Ti at the Σ5 [001] symmetric tilt grain boundary with (310) boundary plane in fcc Ir, 1.07 solute atoms per nm² by DFT-PBEsol (remark: the same calculation in r2SCAN missed its lab check) → segregation energy from its most stable site in bulk Ir (negative if bound) (most stable site) -0.22 eV